Computed values

crystal & symmetry & theory & remark & formation enthalpy [eV/atom] & lab value \\
\hline
SrLaGa2 & Amm2, No. 38 & PBEsol & - & -0.47 & - \\
W2TiMoSe8 & Pmm2, No. 25 & LDA & doubtful: it includes the strain energy of another functional's geometry & -0.70 & - \\
Sc3C2 & R-3m, No. 166 & RPA@r2SCAN & - & -0.55 & - \\
SnSi5 & Imm2, No. 44 & PET-OMAD-S (machine-learned potential) & - & 0.07 & - \\
SnGe4 & R3m & MS2 & - & 0.04 & - \\
CaCu2Ga3 & P6/mmm, No. 191 & vdW-DF2 & - & -0.19 & - \\
LiAgSO4 & I-4 & RPA@r2SCAN & - & -1.51 & - \\
AuInSb2 & P4/mmm, No. 123 & HSE06 & doubtful: it includes the strain energy of another functional's geometry & 0.16 & - \\
BeZn3SSe3 & P3m1, No. 156 & PBEsol & - & -0.71 & - \\
LiHF2 (lithium hydrogen fluoride) & R-3m, No. 166 & LDA & doubtful: it includes the strain energy of another functional's geometry & -2.60 & formation enthalpy -225.22 kcal/mol (298 K) \\
NaGaGeSe2S2 & C2, No. 5 & LDA & - & -0.66 & - \\
VAg & P4/nmm, No. 129 & LDA & - & 0.21 & - \\
Hf6NiSb2 & P-62m, No. 189 & r2SCAN & - & -0.55 & - \\
HfCrAg & P4/nmm, No. 129 & PBEsol & - & 0.00 & - \\
Hf2Ga & I4/mmm, No. 139 & BLYP & doubtful: it includes the strain energy of another functional's geometry & -0.22 & - \\
TaNb5N6 & P-6m2, No. 187 & LDA & doubtful: it includes the strain energy of another functional's geometry & -1.76 & - \\
ZrNiGe & P-62m, No. 189 & LDA & doubtful: it includes the strain energy of another functional's geometry & -0.80 & - \\
BeHgZn2S4 & R3m, No. 160 & LDA & - & -0.73 & - \\
Cd5PbSe4Te2 & P3m1 & LDA & doubtful: it includes the strain energy of another functional's geometry & -0.39 & - \\
BaRhO6I & P312, No. 149 & r2SCAN & - & -1.31 & - \\
Pt8Pd3Au & C2/m, No. 12 & MACE-MPA-0 (machine-learned potential) & - & 0.00 & - \\
K3Ta2PO9 & P-3m1 & BLYP & doubtful: it includes the strain energy of another functional's geometry & -2.40 & - \\
CsCuO & Cmcm, No. 63 & MACE-MPA-0 (machine-learned potential) & - & -1.06 & - \\
CuAgHgSiTe4 & I-4, No. 82 & LDA & - & -0.06 & - \\
Ti3InAl2 & P4/mmm & HSE06 & doubtful: it includes the strain energy of another functional's geometry & -0.38 & - \\
InAlTe3 & C2/m, No. 12 & MACE-MPA-0+D3(BJ) (machine-learned potential) & - & -0.25 & - \\
Ti2InN & R-3m, No. 166 & optB88-vdW & doubtful: it includes the strain energy of another functional's geometry & -1.15 & - \\
CaAl2O4 (calcium monoaluminate) & Fd-3m, No. 227 & r2SCAN+D3(BJ) & - & -3.23 & CaAl2O4 (orthorhombic): formation enthalpy -2326 kJ/mol \\
LiIrS2 & P-3m1, No. 164 & WC & - & -0.81 & - \\
Co5Al4Sn & P4/mmm, No. 123 & PBEsol & - & -0.45 & - \\
Cr2MoRu & R-3m & HSE06 & - & 0.70 & - \\
Mg2BiS & R-3m & SevenNet-l3i5 (machine-learned potential) & - & -0.70 & - \\